formula & symmetry & functional & remark & total-energy difference E − E_P63/mmc [meV atom⁻¹] \\
\hline
BN & F-43m & PBE & doubtful: it includes the strain energy of another functional's geometry & 56.75 \\